the (11-20) CuInO2 surface [R3m] (film thickness 7.0 Å) was studied in vdW-DF-cx, where its specific surface energy equals 1.0 J/m². Within PET-OMat-S (machine-learned potential), the (11-20) STi surface [P-6m2] (film thickness 6.5 Å) is found to have a specific surface energy of 1.4 J/m². Within GGA-PBEsol, the (110) surface of rock-salt HfC [Fm-3m] (8.1 Å film) (remark: doubtful: it includes the strain energy of another functional's geometry) is found to have a specific surface energy of 3.9 J/m². Experimentally, HfC (phase not stated) has a mean surface energy of 2.13 J/m² (1723 K, multiphase equilibrium). the (010) Al2LiNaO4 surface [C2/m] (film thickness 7.1 Å) was studied in WC (remark: doubtful: it includes the strain energy of another functional's geometry), where its specific surface energy equals 1.8 J/m². the (11-20) K4P2Zn surface [R-3m] (film thickness 8.5 Å) was studied in PBE+D3 (remark: doubtful: it includes the strain energy of another functional's geometry), where its specific surface energy equals 0.4 J/m². Within DFT-LDA, the (100) surface of CoP [Pnma] (12.5 Å film) (remark: doubtful: it includes the strain energy of another functional's geometry) is found to have a specific surface energy of 2.5 J/m². The (001) surface of TaW2 [Fmmm] (20.3 Å film) was studied in PET-OMat-S (machine-learned potential), where its specific surface energy equals 3.2 J/m². Within MACE-MPA-0 (machine-learned potential), the (100) O6PbSrTiZr surface [I-4] (film thickness 5.7 Å) is found to have a specific surface energy of 0.6 J/m².